Computed values

Formula; Space group; System; measured; Method; Remark; Result
FrK2As; P-3m1; (0001) surface; -; r2SCAN; -; ionisation energy 1.73 eV
monoclinic Fe3ScO6; Cm, no. 8; -; -; r2SCAN+U; -; "shear modulus 59 GPa; elastic modulus (E) 156 GPa"
rhombohedral Ti5Mn2Pd3; R-3m, no. 166; (10-11) face; -; r2SCAN; perhaps lowered by a distortion; γ_surf 1.77 J m⁻²
monoclinic Sc2VTe5; C2/m, no. 12; -; -; HSE06+D3; -; V/N 27.0 Å3/atom
monoclinic Ta2VN5; P21/c, no. 14; -; -; r2SCAN+rVV10; -; magnetization M 0.00 μB per atom
orthorhombic InAlSnO4; Pnma, no. 62; -; -; r2SCAN+rVV10; -; heat of formation -2.08 eV per atom
monoclinic MnO; P21/c, no. 14; -; -; r2SCAN+U; -; magnetization M 0.00 μB per atom
monoclinic Ga2TiS5; P2/c, no. 13; -; -; r2SCAN+rVV10; -; V/N 20.8 Å3/atom
MnAlN2; I-42d; (110) surface; -; r2SCAN; -; γ_surf 1.90 J m⁻²
tetragonal RuAl2Si; I-4, no. 82; -; -; r2SCAN; -; magnetization M 0.00 μB per atom
monoclinic SrTiTeO5; C2/c, no. 15; -; -; r2SCAN; -; V/N 14.6 Å3/atom
tetragonal BaIr2O6; P4/m, no. 83; -; -; r2SCAN; -; magnetization M 0.00 μB per atom
tetragonal Cu8ZnBe3O16; P-4m2, no. 115; -; -; r2SCAN; -; bulk modulus B 198 GPa
tetragonal Ti10FeSb5; I422, no. 97; -; -; r2SCAN; -; magnetization M 0.00 μB per atom
orthorhombic CoAgAs; Pnma, no. 62; -; -; r2SCAN+rVV10; -; magnetization M 0.00 μB per atom
orthorhombic CuZnO2; Pnnm, no. 58; -; -; r2SCAN+U; -; V/N 11.4 Å3/atom
orthorhombic SrCo2NbN3; Cmcm, no. 63; -; -; r2SCAN; the magnetic order is undecided; "highest magnetic moment on any atom 2.08 μ_B; μ_0M_s 0.46 T; absolute DOS spin polarization at EF 35 %; energy advantage of parallel spin alignment over the best alternative arrangement 0.0 meV per magnetic atom"
rhombohedral YRhW3O12; R-3, no. 148; (2-1-13) face; -; r2SCAN; perhaps lowered by a distortion; γ_surf 0.67 J m⁻²
hexagonal Co3Pd3GeSi2; P-62m, no. 189; (11-21) face; -; r2SCAN; -; γ_surf 1.40 J m⁻²
orthorhombic CrP; Pnma, no. 62; -; formation enthalpy = -106.7 kJ/mol, or -0.5529 eV/atom (298 K); r2SCAN; -; heat of formation -0.57 eV per atom
cubic Ti4Cu8Al3Sb; Pm-3m, no. 221; -; -; r2SCAN; -; calculated VBM–CBM gap 0.00 eV
langbeinite-type Cs2Ni2Mo3O12; -; -; -; r2SCAN+U; -; heat of formation -1.93 eV per atom
orthorhombic KVO3; Pbcm, no. 57; -; bulk modulus = 84.7 GPa (single crystal, linear P-V fit, diamond-anvil single-crystal XRD); r2SCAN+rVV10; -; bulk modulus B 37 GPa
rhombohedral InCrO3; R3c, no. 161; -; -; r2SCAN+U; -; magnetization M 0.60 μB per atom
La2Ru3Ge; R-3m; -; -; PBEsol; -; calculated VBM–CBM gap 0.00 eV
trigonal SrSb2Te4; P-3m1, no. 164; -; -; r2SCAN; -; heat of formation -0.65 eV per atom
Mg4TaN4; P-1; -; -; r2SCAN; -; V/N 11.7 Å3/atom
hexagonal FeGa3; P63/mmc, no. 194; double counting: fixed, kelvin: 600; -; r2SCAN+DMFT at 600 K with a fixed double counting; -; magnetic-ion contribution to the states at the poorer edge of the DMFT gap (0 if there is no gap or a wide band sets it) 0.00 %
NaLiHgO2; Cccm; (111) surface; -; r2SCAN; -; ionisation energy 4.81 eV
monoclinic Sr4NiO5; C2/m, no. 12; nonmagnetic calculation; -; r2SCAN+U; -; density 5.31 g/cc
rhombohedral MgCuZn3; R-3m, no. 166; -; -; r2SCAN; -; heat of formation -0.09 eV per atom
trigonal Al2TeO6; P-31m, no. 162; -; -; HSE06; -; V/N 9.2 Å3/atom